Computed values

With HSE06 hybrid DFT, we obtain for the F-terminated Ge dangling bond (Ge2O≡Ge-F) near the Al₂O₃/Ge(001) interface (interface 1 (Al₂O₃ on the upper Ge(001) face), 0.8 Å into the Ge) (remark: one site in one model; the passivant also bonds to other atoms) a net spin moment (charge state 0) of 0.00 μB, a length of the F atom's shortest bond, to Ge (charge state 0) of 1.835 Å and an intrinsic atomic orbital (IAO) charge of the F atom (charge state 0) of -0.47 e. Calculations on a substitutional sodium impurity at the boron site in c-BAs with DD-RSH-CAM yield a highest stable charge of 1 e. With scalar-relativistic r²SCAN, we obtain for an isolated pair of neutral Kr and Cd atoms (lowest electronic state found, positive if the Cd end is positive) a dipole moment (2.2 Å apart) of -3.63 D, a dipole moment (2.4 Å apart) of -2.95 D, a dipole moment (2.6 Å apart) of -2.30 D, a dipole moment (2.8 Å apart) of -1.72 D, a dipole moment (3 Å apart) of -1.25 D and a dipole moment (3.25 Å apart) of -0.81 D. Calculations on the reaction Al(C2H5)2Cl* → Al(C2H5)Cl* + C2H5* on Al-terminated γ-TiAl(110) with rev-vdW-DF2 yield a Al-C distance in the transition state (breaking bond) of 2.55 Å, a magnitude of the transition state's imaginary frequency (rigid slab) of 41 cm-1, a net Bader charge on the adsorbate in the transition state of -1.25 e and a zero-point correction to the forward barrier of -0.01 eV. Calculations on B2 AlSc (Pm3̄m) with DFT (PBEsol) (remark: not checked against measurements) yield a product ρλ of resistivity and mean free path (constant mean free path) of 19.9 ×10⁻¹⁶ Ω m². Calculations on an N atom (bonded to 1 H at 1.01 Å and 2 Si at 1.73 to 1.75 Å; bonded to the added H; 0.7 Å into the 4H-SiC from the interface) at a Si vacancy with added 4 H (charge 0; 1.9 Å into the 4H-SiC from the interface) in a stack of nitrided SiO2 on 4H-SiC(11-20) with HSE06 hybrid DFT (remark: one small model of the interface) yield an intrinsic-atomic-orbital (IAO) charge of N (ground state) of -1.03 e. Calculations on an adlayer of acac on Ru(10-15) (1.35 nm² cell, acac: acetylacetonate) with rev-vdW-DF2 (remark: not checked against measurements) yield a mean formation energy per adsorbate (0.7 per nm², against CH4(g), H2O(g) and H2(g)) of 2.92 eV, a mean formation energy per adsorbate (1.5 per nm², against CH4(g), H2O(g) and H2(g)) of 3.02 eV, a mean formation energy per adsorbate (2.2 per nm², against CH4(g), H2O(g) and H2(g)) of 3.14 eV, a mean formation energy per adsorbate (3.0 per nm², against CH4(g), H2O(g) and H2(g)) of 3.45 eV and a mean formation energy per adsorbate (4.4 per nm², against CH4(g), H2O(g) and H2(g)) of 4.17 eV. With r²SCAN on r²SCAN+rVV10 geometries, we obtain for a C atom (bonded to 2 H and 2 C) of intact adsorbed EtCOOH on a-HfO₂ functionalized with OH at 6.7 groups/nm² (adsorbed at a surface density of 0.84 × 10¹⁴ per cm²) (remark: one small patch, and a learned potential made the glass) a Bader charge of C (ground state) of 0.06 e, a Bader charge of C (with the core hole, counting its charge) of -1.06 e and an adsorbate's gain of Bader electrons with the core hole (which overstates the charge transfer) of 0.13. Calculations on (111) cleavage through a layer of substitutional S on Si sites in cubic Si (Fd3̄m) (S areal density 1.95 nm⁻², i.e. 1 per 4 in-plane primitive cells, uncharged cell, interlayer spacing 2.36 Å at the cut) with r2SCAN meta-GGA (remark: not checked against measurements; may depend on the slab's thickness; less certain, as the guest may lift the face's reconstruction) yield a change in the relaxed work of separation per S atom (its segregation energy from the crystal to the new surface, negative if it embrittles) of -2.00 eV, a relative change in the relaxed work of separation (from the pure crystal's) of -20.6 % and a relaxed work of separation (both faces together) of 2.41 J/m². Calculations on GeCl₃(NSi₂H₆)⁻(g) → GeCl₃⁻(g) + NSi₂H₆(g) with ωB97M-V//ωB97X-D3(BJ) (remark: not checked against measurements) yield a dissociation energy at 0 K of 1.64 eV. Calculations on gaseous RuCl2(OH) (name: dichloro(hydroxo)ruthenium) with ωB97M-V//ωB97X-D3(BJ) (remark: a ground state's spin is unsure) yield a Ru 4d share of the orbital emptied by vertical ionization of 77 %, a Cl 3p share of the orbital emptied by vertical ionization of 15 %, a Ru 5s share of the orbital emptied by vertical ionization of 6 % and a root-mean-square radius of the orbital emptied by vertical ionization of 1.3 Å. Calculations on a substitutional gold impurity at the silicon site in β-Si₃N₄ (q = -2, S = 1/2, approximately C1 symmetry) with HSE06 hybrid DFT yield a net spin on all the Au atoms of 0.48 electrons, a net spin on all the N atoms of 0.48 electrons and a net spin on all the Si atoms of 0.04 electrons. Calculations on a substitutional manganese impurity at the tungsten site in 2H-WSe₂ with DD-RSH-CAM (remark: a charge may not be stable; this method missed its lab check) yield a highest stable charge of 1 e and a lowest stable charge of -2 e. With transition-state theory on HSE06-D3(BJ)//r²SCAN+rVV10, we obtain for the reaction [C2H3O2]* + Ru(dmbd)(CO)3 → [C2H3O2]Ru(dmbd)(CO)2* + CO (Ru(dmbd)(CO)3 = tricarbonyl(2,3-dimethylbutadiene)ruthenium) at a full inhibitor layer of acetic acid (bound by AcOH + OH* → C2H3O2* + H2O; 3.4 per nm²) on amorphous SiO₂ with 4.1 OH per 100 Å² of surface (surface cell area 1.45 nm², p = 10 Pa) (remark: not checked against measurements; an unconfirmed saddle; one patch of a glass that a learned potential made; the slab has a lower form; with estimated vibrations) a log10 of the net rate per site in s⁻¹, ignoring competing reactions (150 °C) of -13.1, a log10 of the net rate per site in s⁻¹, ignoring competing reactions (250 °C) of -10.7 and a log10 of the net rate per site in s⁻¹, ignoring competing reactions (350 °C) of -9.0. Calculations on gaseous Cu(dmamp)2 (dmamp: 1-dimethylamino-2-methyl-2-propoxo) with PBE0-D3(BJ) yield a dipole moment of 0.12 D, a HOMO energy of -5.53 eV, a calculated HOMO-LUMO gap of 4.59 eV, a zero-point energy of 1053.2 kJ/mol, a standard entropy at 298 K of 611 J/(mol K) and a harmonic wavenumber of the strongest infrared band of 3007 cm-1. Calculations on W5 adsorbed on single-layer 1T-HfS₂ (no reaction with the surface) with r²SCAN+rVV10 (remark: this method missed its lab check; rests on an intact structure that is metastable against reacting with the surface; the flat form isn't level) yield an energy of the heaped or upright form less the flat-lying form of -1.86 eV. With r²SCAN+rVV10, we obtain for W on Mo's site beside a vacancy of Se in free-standing monolayer 2H-MoSe2 (remark: a lower bound, as the guest's own compounds aren't counted; not checked against measurements) a formation energy when neutral (Mo-rich, with W from bcc W) of 2.25 eV and a formation energy when neutral (Se-rich, with W from bcc W) of 1.22 eV. With B2GP-PLYP-D3(BJ)//ωB97X-D3(BJ), we obtain for the gas-phase dissociative ionization e⁻ + GeF4(PMe3) → GeF4⁺ + PMe3 + 2 e⁻ (remark: not checked against measurements) a thermochemical threshold energy at 0 K of 15.81 eV. Calculations on the reaction CH3C(CH2)NC* → CH2C(CH2)NC* + H* on Ni/Si-terminated NiSi(111) with harmonic transition-state theory on optB88-vdW//rev-vdW-DF2 (remark: the same calculation in rev-vdW-DF2 missed its lab check on barriers; the barrier may be far too high, as the path may not begin at the reactant's lowest pose) yield a log10 of the backward rate constant in s⁻¹ (300 °C, per site at unit coverages) of 2.9. With LAK ΔSCF on r²SCAN geometries, we obtain for an O atom (of a hydroxyl; neighbours In at 2.17 Å (which has 6 O), In at 2.35 Å (6 O); H at 0.995 Å; 0.99 Å from the defect) at interstitial H (charge +1; as a hydroxyl; nearest metals In at 2.4 Å, In at 2.4 Å, In at 2.8 Å, In at 2.9 Å and In at 3.3 Å) in non-crystalline In₂O₃ (remark: a learned potential made the glass; without the cell's charged background, about 0.2 eV higher per unit of positive charge) a core-level O 1s binding-energy shift (relative to its element's mean in the defect-free film) of 1.06 eV. With optB88-vdW//rev-vdW-DF2, we obtain for the reaction TiCpCl* → Ti(Cp)* + Cl* on Si-terminated TiSi(210) (axes b < c < a) (remark: this method puts whole depositions too far uphill) a reaction energy (each species adsorbed separately) of 0.95 eV. Calculations on a Si dangling-bond centre with three Si neighbours near the interface of SiO₂ and Si₀.₇₅Ge₀.₂₅(001) strained to Si (0.8 Å into the Si0.75Ge0.25 from interface 2, total charge 0, reaction: Si-H + H′2 → Si-H′ + HH′) with HISS (remark: one path at one site in one model; the same calculation in HSE06 missed its lab check) yield a forward barrier of 2.65 eV, a reverse barrier of 2.66 eV and a reaction energy (final less initial state) of 0.00 eV. Calculations on the gas-phase reaction [MoOF4]2 → 2 MoOF4 with ωB97M-V//PBE0-D3(BJ) (remark: not checked against measurements) yield a dissociation enthalpy at 298 K of 57.0 kJ/mol, a Gibbs energy of reaction at 298 K and 1 bar of 7 kJ/mol, a Gibbs energy of reaction at 500 K and 1 bar of -29 kJ/mol and a Gibbs energy of reaction at 700 K and 1 bar of -64 kJ/mol. Calculations on a Ga atom (neighbours O at 1.87, 1.96, 2.00 and 2.21 Å; nearest metal Zn at 2.86 Å; 1.7 Å from the defect) with the most spin in its sphere at an O vacancy (charge +1; the missing O was bonded to 1 Ga and 2 Zn; nearest metals Ga at 1.7 Å, Zn at 1.9 Å, Zn at 2.3 Å, Ga at 3.0 Å and Ga at 3.5 Å) in amorphous Ga-Zn-O with Ga:Zn = 1:2 with LAK on r²SCAN geometries (remark: not checked against measurements; a learned potential made the glass; the isotropic part lacks core polarization; this form is never the stable one in HSE06) yield an isotropic ⁶⁹Ga hyperfine coupling of 2061 MHz, a principal ⁶⁹Ga hyperfine value (smallest in size) of 2003 MHz, a principal ⁶⁹Ga hyperfine value (middle in size) of 2008 MHz and a principal ⁶⁹Ga hyperfine value (largest in size) of 2174 MHz. With r²SCAN+rVV10, we obtain for a Ta atom (bonded to 5 N) of intact adsorbed Ta(NMe2)5 on (2×2)-O_fcc/Ir(111) at θ_O = 0.25 (adsorbed at a surface density of 0.98 × 10¹⁴ per cm²) (remark: at best metastable, as a reacted form is lower) a shortest bond length Ta-N of 1.98 Å, a longest bond length Ta-N of 2.08 Å and a height above the adsorbate-free surface's top heavy atom of 3.3 Å. With DFT (PBEsol), we obtain for Pca2₁ ZrO₂ with 6.25% Cd on cation sites, compensated by vacancies on 3.12% of O sites (0 GPa, one Zr₃₀Cd₂O₆₂ quasirandom supercell, spatially uniform +P to −P switching, tetragonal pathway) (remark: the same calculation in r2SCAN+rVV10 missed its lab check; real films switch at far lower fields) an intrinsic coercive field from the path's steepest slope (forward) of 7.9 MV/cm and an intrinsic coercive field from the path's steepest slope (backward) of 3.5 MV/cm. With scalar-relativistic r²SCAN, we obtain for an isolated pair of neutral Ru and Cd atoms (lowest electronic state found, the interaction energy over the bare nuclei's repulsion) (remark: not checked against measurements) a screening function (2.4 Å apart) of -2.65e-05 and a screening function (2.6 Å apart) of -5.09e-05. With scalar-relativistic MP2, we obtain for a pair of neutral In and Ta atoms in vacuum (lowest electronic state obtained, classical binary collision, repulsive part of the potential only, energy in the centre-of-mass frame) (remark: not checked against measurements) a momentum-transfer cross section (at 100 eV) of 5.45 Å². Calculations on a substitutional titanium impurity at the yttrium site adjacent to an yttrium monovacancy in cubic Y₂O₃ (Ia3̄) (at the lowest point of the migration energy curve) with r2SCAN meta-GGA (remark: a rival form or path lies close; not checked against measurements) yield a relaxation volume (charge -2, Fermi level at the valence band top) of -3.6 Å³ and a relaxation volume (charge -2, Fermi level at the conduction band bottom) of -12.3 Å³. With r²SCAN+rVV10, we obtain for the reaction Si-O + H2O → Si-OH + H-O of one molecule with one Si-O bond in porous OSG low-k dielectric (SiCOH) with Si:CH3 = 3:2 (represented by Si₂₇C₁₈O₄₅H₅₄) (attack on Si bonded to 3 O and 1 C, cleaving one typical 1.63 Å bond to O that bridges 2 Si at 134°) (remark: barely checked against measurements; the glass is a bond-switching model; probably about 0.2 eV too low, to judge by coupled cluster on molecules) a transition-state energy (relative to the free gas and the empty glass) of 1.28 eV and an activation barrier (from the molecule's lowest state beside the bond) of 1.67 eV. With r²SCAN+rVV10, we obtain for a C atom (bonded to H, N and C; one of 2 alike) of intact adsorbed pyridine on bare α-Al2O3(0001) (coverage 0.73 per nm²) a bond length C-H of 1.09 Å, a bond length C-N of 1.34 Å, a bond length C-C of 1.38 Å and a height above the adsorbate-free surface's top heavy atom of 2.8 Å. With HSE06 (relaxed in HSE06), we obtain for the F_O defect in a-Ga-Zn-O (Ga/Zn = 1/5) (at the oxygen site with four zinc nearest neighbours at 1.82, 2.05, 2.12 and 2.18 Å prior to defect formation) (remark: a learned potential made the glass; not checked against measurements; one site in one model) a transition level below conduction band (+1/-1) of -0.15 eV.